Calculated properties

We ran r2SCAN+rVV10 on K2SnBr6 (P21/c) and found that its mean atoms-in-molecules (AIM) basin volume for K is 22.1 Å³, its mean atoms-in-molecules (AIM) basin volume for Sn is 14.5 Å³ and its mean atoms-in-molecules (AIM) basin volume for Br is 38.1 Å³. When PuSbTe (P4/nmm) is calculated with r2SCAN+rVV10, the mean atoms-in-molecules (AIM) basin volume for Pu is 21.9 Å³, the mean atoms-in-molecules (AIM) basin volume for Sb is 28.8 Å³ and the mean atoms-in-molecules (AIM) basin volume for Te is 35.3 Å³. When Zn<sub>2</sub>SiO<sub>4</sub> (Pnma) is calculated with r2SCAN, the mean atoms-in-molecules (AIM) basin volume for Zn is 9.0 Å³, the mean atoms-in-molecules (AIM) basin volume for Si is 2.9 Å³ and the mean atoms-in-molecules (AIM) basin volume for O is 13.2 Å³. When C<sub>15</sub>H<sub>14</sub>N<sub>3</sub>O<sub>2</sub>Pd (P-1) is calculated with r2SCAN+rVV10, the mean atoms-in-molecules (AIM) basin volume for N is 11.3 Å³, the mean atoms-in-molecules (AIM) basin volume for H is 6.3 Å³, the mean atoms-in-molecules (AIM) basin volume for Pd is 20.2 Å³, the mean atoms-in-molecules (AIM) basin volume for C is 10.2 Å³ and the mean atoms-in-molecules (AIM) basin volume for O is 14.3 Å³. When Hf<sub>3</sub>Nb<sub>2</sub>B<sub>6</sub> (Cmmm) is calculated with r2SCAN, the mean atoms-in-molecules (AIM) basin volume for Hf is 12.2 Å³, the mean atoms-in-molecules (AIM) basin volume for Nb is 14.4 Å³ and the mean atoms-in-molecules (AIM) basin volume for B is 10.2 Å³. When Sc2MnRh5B2 (P4/mbm) is calculated with r2SCAN, the mean atoms-in-molecules (AIM) basin volume for Sc is 9.8 Å³, the mean atoms-in-molecules (AIM) basin volume for Mn is 11.1 Å³, the mean atoms-in-molecules (AIM) basin volume for Rh is 17.4 Å³ and the mean atoms-in-molecules (AIM) basin volume for B is 7.4 Å³. We ran r2SCAN on Ba<sub>3</sub>Ni<sub>7</sub>Al<sub>2</sub> (R-3m) and found that its mean atoms-in-molecules (AIM) basin volume for Ba is 24.6 Å³, its mean atoms-in-molecules (AIM) basin volume for Ni is 19.0 Å³ and its mean atoms-in-molecules (AIM) basin volume for Al is 9.2 Å³. When SrLa<sub>2</sub>Sn<sub>2</sub> (P4/mbm) is calculated with r2SCAN, the mean atoms-in-molecules (AIM) basin volume for Sr is 22.5 Å³, the mean atoms-in-molecules (AIM) basin volume for La is 30.6 Å³ and the mean atoms-in-molecules (AIM) basin volume for Sn is 42.3 Å³. When Ag2Se2O7 (P-1) is calculated with r2SCAN, the mean atoms-in-molecules (AIM) basin volume for Ag is 18.6 Å³, the mean atoms-in-molecules (AIM) basin volume for Se is 8.7 Å³ and the mean atoms-in-molecules (AIM) basin volume for O is 14.7 Å³. We ran r2SCAN+rVV10 on PtBi2 (Pbca) and found that its mean atoms-in-molecules (AIM) basin volume for Pt is 24.1 Å³ and its mean atoms-in-molecules (AIM) basin volume for Bi is 26.8 Å³. We ran r2SCAN+U on ZnFeGe<sub>2</sub>O<sub>6</sub> (C2/c) and found that its mean atoms-in-molecules (AIM) basin volume for Zn is 9.1 Å³, its mean atoms-in-molecules (AIM) basin volume for Fe is 9.3 Å³, its mean atoms-in-molecules (AIM) basin volume for Ge is 7.9 Å³ and its mean atoms-in-molecules (AIM) basin volume for O is 13.2 Å³. We ran r2SCAN on Pd<sub>8</sub>Ag<sub>2</sub>Bi (C2/m) and found that its mean atoms-in-molecules (AIM) basin volume for Pd is 16.0 Å³, its mean atoms-in-molecules (AIM) basin volume for Ag is 15.5 Å³ and its mean atoms-in-molecules (AIM) basin volume for Bi is 17.9 Å³. When LiCa<sub>2</sub>Rh<sub>3</sub> (R-3m) is calculated with r2SCAN, the mean atoms-in-molecules (AIM) basin volume for Li is 3.3 Å³, the mean atoms-in-molecules (AIM) basin volume for Ca is 13.6 Å³ and the mean atoms-in-molecules (AIM) basin volume for Rh is 25.6 Å³. When Y<sub>2</sub>PdSb<sub>2</sub> (P6<sub>3</sub>mc) is calculated with r2SCAN+rVV10, the mean atoms-in-molecules (AIM) basin volume for Y is 16.4 Å³, the mean atoms-in-molecules (AIM) basin volume for Pd is 22.2 Å³ and the mean atoms-in-molecules (AIM) basin volume for Sb is 35.5 Å³. We ran r2SCAN on Zr<sub>4</sub>AlN<sub>2</sub> (Cmcm) and found that its mean atoms-in-molecules (AIM) basin volume for Zr is 15.3 Å³, its mean atoms-in-molecules (AIM) basin volume for Al is 23.8 Å³ and its mean atoms-in-molecules (AIM) basin volume for N is 13.0 Å³. We ran r2SCAN+rVV10 on ZrTe<sub>4</sub> (P4/mcc) and found that its mean atoms-in-molecules (AIM) basin volume for Zr is 14.7 Å³ and its mean atoms-in-molecules (AIM) basin volume for Te is 35.6 Å³. We ran r2SCAN on Sc<sub>4</sub>GaTe<sub>2</sub>Se (P2/m) and found that its mean atoms-in-molecules (AIM) basin volume for Sc is 12.2 Å³, its mean atoms-in-molecules (AIM) basin volume for Ga is 31.6 Å³, its mean atoms-in-molecules (AIM) basin volume for Te is 37.3 Å³ and its mean atoms-in-molecules (AIM) basin volume for Se is 30.8 Å³. When NbAu (Cmme) is calculated with r2SCAN, the mean atoms-in-molecules (AIM) basin volume for Nb is 16.2 Å³ and the mean atoms-in-molecules (AIM) basin volume for Au is 19.1 Å³. When LaPd<sub>6</sub>Si<sub>4</sub> (P-6m2) is calculated with r2SCAN, the mean atoms-in-molecules (AIM) basin volume for La is 19.9 Å³, the mean atoms-in-molecules (AIM) basin volume for Pd is 17.0 Å³ and the mean atoms-in-molecules (AIM) basin volume for Si is 12.9 Å³. When Rb<sub>2</sub>CuICl<sub>3</sub> (Aea2) is calculated with r2SCAN+U+rVV10, the mean atoms-in-molecules (AIM) basin volume for Rb is 27.9 Å³, the mean atoms-in-molecules (AIM) basin volume for Cu is 11.6 Å³, the mean atoms-in-molecules (AIM) basin volume for I is 51.2 Å³ and the mean atoms-in-molecules (AIM) basin volume for Cl is 30.6 Å³. We ran r2SCAN on Sr4CaMn2O6S2 (P-4m2) and found that its mean atoms-in-molecules (AIM) basin volume for Sr is 16.7 Å³, its mean atoms-in-molecules (AIM) basin volume for Ca is 15.2 Å³, its mean atoms-in-molecules (AIM) basin volume for Mn is 8.6 Å³, its mean atoms-in-molecules (AIM) basin volume for O is 13.7 Å³ and its mean atoms-in-molecules (AIM) basin volume for S is 35.1 Å³. When Sr2PtSi3 (P6/mmm) is calculated with r2SCAN, the mean atoms-in-molecules (AIM) basin volume for Sr is 18.9 Å³, the mean atoms-in-molecules (AIM) basin volume for Pt is 30.7 Å³ and the mean atoms-in-molecules (AIM) basin volume for Si is 23.2 Å³. We ran r2SCAN on Li3Cd2IrO6 (C2/m) and found that its mean atoms-in-molecules (AIM) basin volume for Li is 3.3 Å³, its mean atoms-in-molecules (AIM) basin volume for Cd is 14.4 Å³, its mean atoms-in-molecules (AIM) basin volume for Ir is 11.1 Å³ and its mean atoms-in-molecules (AIM) basin volume for O is 13.7 Å³. When CdAl<sub>4</sub>As<sub>4</sub>Se (R3m) is calculated with r2SCAN, the mean atoms-in-molecules (AIM) basin volume for Cd is 21.8 Å³, the mean atoms-in-molecules (AIM) basin volume for Al is 7.5 Å³, the mean atoms-in-molecules (AIM) basin volume for As is 38.5 Å³ and the mean atoms-in-molecules (AIM) basin volume for Se is 32.7 Å³. When CoMoF<sub>6</sub> (R-3) is calculated with r2SCAN+U, the mean atoms-in-molecules (AIM) basin volume for Co is 9.1 Å³, the mean atoms-in-molecules (AIM) basin volume for Mo is 10.5 Å³ and the mean atoms-in-molecules (AIM) basin volume for F is 14.5 Å³. We ran r2SCAN on AgAu<sub>3</sub>Sn<sub>2</sub> (Cmcm) and found that its mean atoms-in-molecules (AIM) basin volume for Ag is 20.3 Å³, its mean atoms-in-molecules (AIM) basin volume for Au is 23.2 Å³ and its mean atoms-in-molecules (AIM) basin volume for Sn is 21.1 Å³. We ran r2SCAN on Sr<sub>6</sub>IrGa (Amm2) and found that its mean atoms-in-molecules (AIM) basin volume for Sr is 43.9 Å³, its mean atoms-in-molecules (AIM) basin volume for Ir is 42.5 Å³ and its mean atoms-in-molecules (AIM) basin volume for Ga is 37.1 Å³. We ran r2SCAN on YPdAl<sub>6</sub> (P4/mmm) and found that its mean atoms-in-molecules (AIM) basin volume for Y is 17.5 Å³, its mean atoms-in-molecules (AIM) basin volume for Pd is 33.7 Å³ and its mean atoms-in-molecules (AIM) basin volume for Al is 15.8 Å³. We ran r2SCAN on Sr<sub>2</sub>(CN<sub>2</sub>)BrCl (Cm) and found that its mean atoms-in-molecules (AIM) basin volume for Sr is 18.7 Å³, its mean atoms-in-molecules (AIM) basin volume for C is 6.7 Å³, its mean atoms-in-molecules (AIM) basin volume for N is 18.9 Å³, its mean atoms-in-molecules (AIM) basin volume for Br is 37.8 Å³ and its mean atoms-in-molecules (AIM) basin volume for Cl is 33.8 Å³. We ran r2SCAN+rVV10 on K3Y2US6 (C2/m, no. 12) and found that its mean atoms-in-molecules (AIM) basin volume for K is 20.8 Å³, its mean atoms-in-molecules (AIM) basin volume for Y is 14.7 Å³, its mean atoms-in-molecules (AIM) basin volume for U is 21.4 Å³ and its mean atoms-in-molecules (AIM) basin volume for S is 33.3 Å³. We ran r2SCAN on Ba<sub>6</sub>Sr<sub>2</sub>Au (Fm-3m) and found that its mean atoms-in-molecules (AIM) basin volume for Ba is 51.8 Å³, its mean atoms-in-molecules (AIM) basin volume for Sr is 87.5 Å³ and its mean atoms-in-molecules (AIM) basin volume for Au is 49.9 Å³. When KMgFe<sub>2</sub>Cl<sub>8</sub> (C2/m) is calculated with r2SCAN+U+rVV10, the mean atoms-in-molecules (AIM) basin volume for K is 22.3 Å³, the mean atoms-in-molecules (AIM) basin volume for Mg is 5.5 Å³, the mean atoms-in-molecules (AIM) basin volume for Fe is 12.2 Å³ and the mean atoms-in-molecules (AIM) basin volume for Cl is 31.6 Å³.